Simulation summary

ωB97X-D3(BJ) gives gaseous RuCl3 (name: ruthenium trichloride) a minimum Ru–Cl distance between central atom and ligand of 2.157 Å, a largest Ru–Cl separation between centre and ligand of 2.199 Å, a smallest angle between two Ru–Cl bonds at the same Ru atom of 105 deg and a largest Cl–Ru–Cl bond angle of 151 deg. ωB97X-D3(BJ) predicts that gaseous RuCl3(OH)⁻ (quartet, anion of: trichloro(hydroxo)ruthenium) has a minimum Ru–Cl distance between central atom and ligand of 2.281 Å, a largest Ru–Cl separation between centre and ligand of 2.322 Å, a Ru–O interatomic distance of 1.903 Å, a smallest angle between two Ru–Cl bonds at the same Ru atom of 91 deg, a largest Cl–Ru–Cl bond angle of 176 deg and a narrowest Cl–Ru–O angle of 86 deg.